Simulation summary

Task: estimate the HSE06-D3(BJ)//r²SCAN+rVV10 result for the etch step (*O)SiF3 + PF5(g) → *OPF4 + SiF4(g) (PF5 breaking the last Si-O back bond; once the site has reacted with 2 HF) on amorphous SiO₂ with a surface OH concentration of 4.1 × 10¹⁴ cm⁻² (four-coordinate Si site, Si-F = 1.56/1.57/1.57 Å and Si-O = 1.60 Å in the initial state, 1.60 Å bond dissociates, 1.45 nm² periodic cell) (remark: not checked against measurements; a better way to the gas may need less; one patch of a glass that a learned potential made; one site of one small amorphous model; the surface is metastable, as it has a lower form).
Answer: energy required to desorb the volatile reaction product 0.23 eV